Calculated properties

formula  space group  system  theory  remark  result
GaB3N2P2  Pmm2  -  PBE+D3(BJ)  without LO-TO splitting  top optical phonon 1436 cm-1
MoSSe  -  sheet  r²SCAN  -  calculated smallest direct gap 1.654 eV